When Al randomly substituted for Ir in IrAl (Pm3̄m, #221) (11.8 per 100 lattice sites, or 24% of the Ir sites) is calculated with LDA on PBEsol geometries (remark: a cell changed shape, which a film might not allow), the DOS at EF is 0.29 states/(eV atom).

We ran PBEsol on rescaled r²SCAN geometries on a freestanding 0.67-nm-thick (010)-oriented thin film of NiSi (Pnma, #62) (4 atomic layers, with 3.5 O atoms/nm² adsorbed in an ordered layer on the top face) and found that its density of states at the Fermi energy per conductor atom is 0.336 states/(eV atom).

When C atoms dispersed at random in the lattice interstices of CuAl₂ (I4/mcm, #140) (2.9 per 100 lattice sites) is calculated with LDA on PBEsol geometries, the DOS at EF is 0.32 states/(eV atom).

We ran DFT (PBEsol) on random vacancies on the Ta sublattice of TaN (Fm3̄m, #225) (5.8 per 100 lattice sites, or 12% of the Ta sites) (remark: the perfect host distorts too) and found that its DOS at EF is 0.29 states/(eV atom).